## tetragonal Si3Ge(112) [diamond structure (110)]/cubic AlP(110) interface
r2SCAN+rVV10 with HSE06 band edges results
remark: not checked against measurements
ΔEv (Si3Ge relative to AlP): 1.43 eV
ΔEc (Si3Ge relative to AlP): -0.01 eV

## cubic BN(100)/orthorhombic LaBO3(101) interface
r2SCAN+rVV10 with HSE06 band edges results
ΔEv (BN relative to LaBO3): 2.28 eV
ΔEc (BN relative to LaBO3): 1.34 eV

## VCoSi on AlN(000-1)
r2SCAN with HSE06 band edges results
remark: this method failed its lab check
Schottky barrier height for electrons: 2.68 eV
Schottky barrier height for holes: 2.93 eV

## Dy on Cd2SeTe(001)
r2SCAN meta-GGA results
areal energy density of the interface: -2.85 J/m²

## SnZr on amorphous SiO2
r2SCAN meta-GGA results
remark: a learned potential made the glass
effective work function: 4.211 eV
work function of the separated electrode: 4.204 eV
ideal work of separation with unrelaxed surfaces: 0.455 J/m²

## cubic ZrN(100)/rhombohedral YOF(0001) stack
r2SCAN+rVV10 results
closest atomic contact across the interface: 2.30 Å
interface dipole (ID): 0.29 eV

## cubic NiAl(110) deposited on monoclinic In6S7(100)
r2SCAN+rVV10 with HSE06 band edges results
remark: this method failed a lab check: a barrier's change between two metals on one substrate
Schottky barrier height for electrons: 0.14 eV
Schottky barrier height for holes: 0.56 eV

## orthorhombic ZrPtGe(100)/rhombohedral NaTmS2(10-14) stack
r2SCAN+rVV10 results
remark: this method failed a lab check: work of separation
ideal work of separation: 1.75 J/m²